When the gas-phase reaction Hf(NEt2)4 → Hf(NHEt)(NEt2)3 + C2H4 is calculated with ωB97M-V//PBE0-D3(BJ) (remark: not checked against measurements), the ΔH_298K for the reaction is 72.3 kJ mol⁻¹, the ΔG_rxn at 298 K and 1 bar is 23 kJ mol⁻¹, the ΔG_rxn at 500 K and 1 bar is -12 kJ mol⁻¹ and the ΔG_rxn at 700 K and 1 bar is -46 kJ mol⁻¹.
When the gas-phase reaction V(NMe2)4 → VH(NMe2)3 + MeN=CH2 is calculated with ωB97M-V//PBE0-D3(BJ) (remark: not checked against measurements), the ΔH_298K for the reaction is 187.7 kJ mol⁻¹, the ΔG_rxn at 298 K and 1 bar is 131 kJ mol⁻¹, the ΔG_rxn at 500 K and 1 bar is 91 kJ mol⁻¹ and the ΔG_rxn at 700 K and 1 bar is 51 kJ mol⁻¹.
When the gas-phase reaction Al(Me-amd)Cl2 → Al(CH3)Cl2 + CH3NCNCH3 (Me-amd: N,N'-dimethylacetamidinate) is calculated with optB88-vdW//PBE0-D3(BJ) (remark: not checked against measurements), the ΔH_298K of reaction is 259.8 kJ mol⁻¹.
We ran PW6B95-D3(BJ)//ωB97X-D3(BJ) on the gas-phase reaction MoO2Br2 + Si(CH3)(OSiH3)3 → MoO2(CH3)Br + SiBr(OSiH3)3 (second reactant: a molecular model of a methyl; surface modeled: a low-k organosilicate) (remark: not checked against measurements) and found that its 298 K reaction enthalpy is 46.5 kJ mol⁻¹.
When the gas-phase reaction GaH2(OEt) → GaH3 + MeCHO is calculated with PBE0-D3(BJ) (remark: not checked against measurements), the ΔH_298K for the reaction is 131.0 kJ mol⁻¹ and the reaction entropy ΔS_r (298 K, 1 bar) is 143 J/(mol K).
When the gas-phase reaction MoOF4 + SiH3OSiOSiH3 → MoO(SiF(OSiH3)2)F3 (second reactant: a molecular model of a twofold Si, which is a silylene; surface modeled: silica) is calculated with PBE0-D3(BJ)//ωB97X-D3(BJ) (remark: not checked against measurements), the 298 K reaction enthalpy is -209.1 kJ mol⁻¹.
We ran PBE0-D3(BJ)//ωB97X-D3(BJ) on the silyl-transfer reaction SiCl4 + Si2H6 → SiH3SiCl3 + SiH3Cl in the gas phase (remark: not checked against measurements) and found that its 298 K reaction enthalpy is -2.3 kJ mol⁻¹.
When the gas-phase reaction AlH3(NEtMe2) → AlH(NEtMe2) + H2 is calculated with ωB97M(2)//PBE0-D3(BJ) (remark: not checked against measurements), the ΔH_298K for the reaction is 184.5 kJ mol⁻¹.
When the gas-phase reaction CH3CHCCCH2 → CH2CCCCH2 + H2 is calculated with optB88-vdW//PBE0-D3(BJ) (remark: not checked against measurements), the ΔH_298K of reaction is 130.3 kJ mol⁻¹.
We ran PBE0-D3(BJ) on the gas-phase reaction AlH(CH3)2 → Al(CH3)2 + H (remark: not checked against measurements) and found that its ΔH_298K of reaction is 335.2 kJ mol⁻¹ and its reaction entropy ΔS at T = 298 K and p = 1 bar is 108 J/(mol K).
We ran PBE0-D3(BJ)//ωB97X-D3(BJ) on the metathesis reaction HfI4 + AlH3 → HfHI3 + AlH2I in the gas phase (remark: not checked against measurements) and found that its 298 K reaction enthalpy is 39.7 kJ mol⁻¹.
When the gas-phase reaction cyclo[C(CH(CH3)2)CH2CH2C(CH3)CHCH] → cyclo[C(C(CH2)(CH3))CH2CH2C(CH3)CHCH] + H2 is calculated with CCSD(T)//PBE0-D3(BJ) (remark: not checked against measurements), the ΔH_298K of reaction is 106.1 kJ mol⁻¹.